Task: estimate the r²SCAN result for Rb8Ta6O19 (11-20) (No. 148) (remark: perhaps lowered by a distortion).
Answer: surface formation energy 0.27 J/m²

Q: What does RPBE give for the (10-10) surface of Nb5CuSn3 (P63/mcm)?
A: The DFT-RPBE adsorption energy E_ads of H is -0.84 eV, the ΔE_ads(OH) at the RPBE level is -1.26 eV and the RPBE ΔΔE_ads (H − OH) is 0.42 eV.

Task: estimate the r²SCAN result for the (100) surface of Hf3ZrN2 (C2/m).
Answer: surface formation energy 2.31 J/m²

Q: What does r²SCAN give for the (120) surface of SrCa3Pt (Cmmm)?
A: The surface formation energy is 0.52 J/m².